When Zn2Pb2S3Te (Amm2) is calculated with DFT (PBEsol), the calculated smallest direct gap is 0.993 eV.
We ran r2SCANh on PbCaSr (Pnma) (shear strain of +1.2% between the [010] and [001] directions) and found that its calculated smallest direct gap is 0.933 eV.
When MgSr2H6 (P-3m1) is calculated with DFT (PBEsol), the calculated smallest direct gap is 2.946 eV.
When zinc-blende SiGe (F-43m) (-1% uniaxial strain along [001]) is calculated with rSCAN, the calculated smallest direct gap is 2.062 eV.